Computed values

[PET-MAD-S 1.6 (machine-learned potential)] Ti2TaNbC4 [I4/mmm], neutral Ti vacancy, 32-atom cell, from the pure elements: energy of formation = 6.59 eV
[PET-OMat-S (machine-learned potential)] monoclinic AuAgS4 [P2/c]: enthalpy of formation = -0.02 eV per atom
[hybrid DFT (HSE06)] tetragonal Sr3Ta2O7 [I4/mmm], neutral tantalum monovacancy (V_{Ta}), cell size N_atoms = 24: density of states N(E) averaged over approximately E_F ± 0.4 eV = 0.260 states/eV per atom
[DFT-PBEsol] orthorhombic TaRh6Pt5 [Cmmm], (010) face, 17.4 Å slab: density of states N(E) averaged over approximately E_F ± 0.2 eV = 1.239 states/eV per atom
[hybrid DFT (HSE06)] tetragonal In3NP2 [I-4m2], sulfur dopant on a phosphorus site (S_{P}), 1 out of 10: calculated highest occupied to lowest unoccupied eigenvalue gap = 0.000 eV
[hybrid DFT (HSE06)] gahnite (zinc aluminate): calculated largest eigenvalue gap in the neighborhood of the Fermi level = 5.980 eV, calculated highest occupied to lowest unoccupied eigenvalue gap = 5.980 eV
[DFT (r2SCAN)] monoclinic Hg4SiSe6 [Cc], germanium dopant on a silicon site (Ge_{Si}), 1 out of 4 (remark: doubtful: it includes the strain energy of another functional's geometry): substitution energy E_sub = 0.72 eV
[PET-OMat-S (machine-learned potential)] tetragonal CaGa2SiN4 [I-42m]: bulk modulus B_0 = 141 GPa
[hybrid DFT (HSE06)] wolframite-type zinc tungstate, lutetium dopant on a tungsten site (Lu_{W}), 1 out of 4: calculated largest eigenvalue gap in the neighborhood of the Fermi level = 2.131 eV, net spin magnetization integrated over the cell = 3 Bohr magnetons, maximum local spin moment = 0.714 Bohr magnetons
[hybrid DFT (HSE06)] triclinic Pb7STe6 [P-1], aluminum dopant on a lead site (Al_{Pb}) (site 4 of 4), 1 out of 14: calculated largest eigenvalue gap in the neighborhood of the Fermi level = 0.873 eV, calculated highest occupied to lowest unoccupied eigenvalue gap = 0.000 eV
[DFT (LDA)] NaAlSe2 [I-42d], neutral Se vacancy, 32-atom cell, from the pure elements (remark: doubtful: it includes the strain energy of another functional's geometry): energy of formation = 3.10 eV
[DFT (r2SCAN)] monoclinic ordered Sn0.375Ge0.625Se0.375Te0.625 [Pm], neutral tellurium monovacancy (V_{Te}) (site 5 of 5), relative to the pure elements, supercell of 32 atoms (remark: doubtful: it includes the strain energy of another functional's geometry): energy of formation = 0.98 eV
[rev-vdW-DF2] Pt3TeS2Se3 [Cm], neutral S vacancy (site 2 of 2), 27-atom cell: density of states N(E) averaged over approximately E_F ± 0.4 eV = 0.297 states/eV per atom
[SevenNet-l3i5 (machine-learned potential)] rhombohedral Sc3IrO6 [R-3], neutral iridium monovacancy (V_{Ir}) (site 2 of 2), relative to the pure elements, supercell of 40 atoms: energy of formation = -0.87 eV
[DFT-PBEsol] monoclinic Pt2AuZn6 [C2/m]: calculated bandgap energy = 0.00 eV
[DFT (LDA)] tetragonal Mg2YSi2 [P4/mmm]: density of states N(E) averaged over approximately E_F ± 0.4 eV = 0.344 states/eV per atom
[DD-RSH-CAM] InPO4 [I41/amd], Sn substituting for In, 1 in 6 (remark: doubtful): net spin magnetization integrated over the cell = 0.500 Bohr magnetons, maximum local spin moment = 0.189 Bohr magnetons
[hybrid DFT (HSE06)] orthorhombic Ca3GeS4 [Pmm2]: calculated largest eigenvalue gap in the neighborhood of the Fermi level = 1.664 eV, calculated highest occupied to lowest unoccupied eigenvalue gap = 1.664 eV
[DFT-PBEsol] Ga3Al3N5As [P3m1]: density of states N(E) averaged over approximately E_F ± 0.4 eV = 0.150 states/eV per atom
[hybrid DFT (HSE06)] NiTa2O6 [P42/mnm], (100) surface, 4.7 Å film: CBM depth below vacuum = 4.39 eV
[hybrid DFT (HSE06)] monoclinic ordered Hg0.2Zn0.8Se0.2Te0.8 [Cm], (010) face, 8.6 Å slab: average nearest-neighbor distance ⟨d_NN⟩ = 2.562 angstrom, height difference between the highest and lowest nuclei in the film = 7.151 angstrom, smallest interatomic separation = 2.409 angstrom
[DFT (r2SCAN)] CaRh4As3 [P4/mmm], Ge substituting for As (8-fold site), 1 in 12: density of states N(E) averaged over approximately E_F ± 0.4 eV = 0.396 states/eV per atom
[DFT (r2SCAN)] Au2Sb [P63/mmc], (11-20) surface, 8.3 Å film: average nearest-neighbor distance ⟨d_NN⟩ = 2.717 angstrom, height difference between the highest and lowest nuclei in the film = 6.261 angstrom, smallest interatomic separation = 2.681 angstrom
[r²SCAN+rVV10+SOC] orthorhombic AuCu3 [Pmmm] (remark: doubtful: it includes the strain energy of another functional's geometry): enthalpy of formation = -0.02 eV per atom [measured: AuCu3 (L12, Pm-3m): formation enthalpy -0.0694 eV/atom]
[DFT (r2SCAN)] ScCu2O4 [C2/c], Zr substituting for Sc, 1 in 4: spin polarization near the Fermi level = 94.08 %, net spin magnetization integrated over the cell = 5 Bohr magnetons, maximum local spin moment = 0.454 Bohr magnetons
[HSE06+D3] rhombohedral scandium(III) selenide [R-3m], sheet, 3 layers thick: CBM depth below vacuum = 4.70 eV
[PBEsol+DMFT] Mn3Zn2Ga2 [C2/m], (100) surface, 4.5 Å film: max. long-lived d moment (PM state) = 3.068 Bohr magnetons, instantaneous d-shell moment (maximum over sites) = 3.312 Bohr magnetons
[OFR2] monoclinic BaWN3 [C2/m], phosphorus dopant on a nitrogen site (P_{N}) (next to 1 N), 1 out of 18: calculated largest eigenvalue gap in the neighborhood of the Fermi level = 1.199 eV, calculated highest occupied to lowest unoccupied eigenvalue gap = 1.199 eV
[hybrid DFT (HSE06)] tetragonal Y5NiAu4 [P4/mmm], (110) face, 7.5 Å slab: work function φ = 3.25 eV
[DFT (r2SCAN)] monoclinic Co4Al5Si [C2/m], (010) face, 5.9 Å slab: calculated bandgap energy = 0.00 eV
[mBEEF] triclinic copper germanium telluride [P1]: density of states N(E) averaged over approximately E_F ± 0.4 eV = 0.261 states/eV per atom
[hybrid DFT (HSE06)] LuHOSe [P21/m]: calculated bandgap energy = 3.18 eV